Computed values

According to r2SCAN+rVV10, tetragonal BaIn3Bi in I4mm has a calculated bandgap energy of 0.00 eV.
According to HSE, trigonal SrPt2ZnSi2 in P-3m1 has a calculated bandgap energy of 0.00 eV.